Calculated properties

According to PBE0-D3(BJ), gaseous FeCpMe(CO)2 has a shortest center-to-ligand Fe-C distance of 1.739 Å, a longest iron-carbon distance from centre to ligand of 2.100 Å, an intrinsic atomic orbital partial charge on the central iron of 0.70 e and a central-atom Fe charge from Bader charge analysis of 0.81 e.